Calculated properties

A (110)-oriented surface of FeHfScMg (space group P4mm) (film thickness 4.3 Å) was studied in mTASK, where its WF equals 3.2 eV.
A (010)-oriented surface of Al₃NiCoIr (space group Amm2) (film thickness 4.1 Å) was studied in HSE06, where its WF equals 4.9 eV.
Within HISS+SOC, a (010)-oriented surface of Rh₃Ir₂ (space group P2₁/m) (film thickness 3.8 Å) is found to have a WF of 5.4 eV.
Within r2SCAN, a (10-10) film of Fe3Ga (about 13 Å thick, with Co for the outermost Fe) is found to have a WF of 4.8 eV.
Within HSE12, a (100)-oriented surface of Ga₂Pd₂Ba₃ (space group Immm) (film thickness 8.7 Å) is found to have a WF of 2.6 eV.
The (100) surface of Zr2Ta3Ge4 (space group P21/c) (13.0 Å film) was studied in PBEsol, where its WF equals 4.6 eV.
A (10-11) film of Ru₅Cr₈ (thickness of about 8 Å, with substitution of the outermost Cr by Ta) was studied in r2SCAN, where its WF equals 4.2 eV.
A (100)-oriented surface of GaAgBaGe₂ (space group I4̄m2) (film thickness 9.2 Å) was studied in HSE06, where its WF equals 3.4 eV.
The (010) surface of UReB4 (space group Cmmm) (13.9 Å film) was studied in r2SCAN+SOC, where its WF equals 3.2 eV.
The (11-20) surface of PtAuAg2 (space group R-3m) (8.4 Å film) was studied in TM, where its WF equals 4.5 eV.
A (001)-oriented surface of TiSc₄O₄Se₄ (space group C2/m) (film thickness 16.2 Å) was studied in AM05, where its WF equals 4.8 eV.
Within PBEsol, a (101̄0)-oriented surface of Cu₄Ag₅ (space group P31m) (film thickness 16.5 Å) is found to have a WF of 4.4 eV.
A (110)-oriented surface of Ni₂Nb₃ (space group I4/mmm) (film thickness 4.5 Å) was studied in PBEsol, where its WF equals 4.5 eV.
Within r2SCAN, a (010)-oriented surface of Ag₄Pd₃ (space group Immm) (film thickness 4.0 Å) (remark: doubtful) is found to have a WF of 4.6 eV.
A (010)-oriented surface of CoPS (cobalt phosphosulphide) (space group Pmn2₁) (film thickness 13.1 Å) was studied in LDA (remark: doubtful), where its WF equals 5.0 eV.
Within vdW-DF2, a (110) film of Sn₄Au₅Cu (thickness of about 12 Å, with substitution of the outermost Sn by Ag) is found to have a WF of 4.9 eV.